Within Boltzmann equation in r2SCAN+rVV10, Zr₂Co₂SnTe in Pmc2₁ is found to have a share of the lattice thermal conductivity that is tunnelling between modes at 300 K by the Boltzmann equation in r2SCAN of 3.89 % and a mean width of the phonons, as a share of their frequency, at 300 K by the Boltzmann equation in r2SCAN of 1.08 %. Within Boltzmann equation in r2SCAN, yttrium orthoarsenate (YAsO₄) in P2₁/c is found to have a share of the lattice thermal conductivity that is tunnelling between modes at 300 K by the Boltzmann equation in r2SCAN of 15.00 %, a ratio of the best direction's lattice thermal conductivity to the worst's at 300 K by the Boltzmann equation in r2SCAN of 1.11, a lattice thermal conductivity in its worst direction at 300 K by the Boltzmann equation in r2SCAN of 3.00 W/(m K), a mean width of the phonons, as a share of their frequency, at 300 K by the Boltzmann equation in r2SCAN of 2.20 % and a mean lattice thermal conductivity at 300 K by the Boltzmann equation in r2SCAN of 3.12 W/(m K).